Simulation summary

With hybrid DFT (HSE06), we obtain for ZnPd(BO3)2 [P21/c] a calculated band gap of 2.21 eV.
Calculations on RbBiSe2 [R-3m] with hybrid DFT (HSE06) yield a calculated band gap of 1.71 eV.
With HSE06+D3, we obtain for Li2CdSiTe4 [I-4] a calculated band gap of 2.46 eV.
With hybrid DFT (HSE06), we obtain for MoSn15Ge31Si16As [P1] a calculated band gap of 0.69 eV.
Calculations on K2Y4(CN2)7 [C2/m] with hybrid DFT (HSE06) yield a calculated band gap of 3.61 eV.
Calculations on Zn3WO6 [Pa-3] with r2SCAN+rVV10 yield a calculated band gap of 2.92 eV.
Calculations on FeTa2O6 [P42/mnm] with hybrid DFT (HSE06) yield a calculated band gap of 2.46 eV.
With hybrid DFT (HSE06), we obtain for CaB2O4(I) a calculated band gap of 7.15 eV.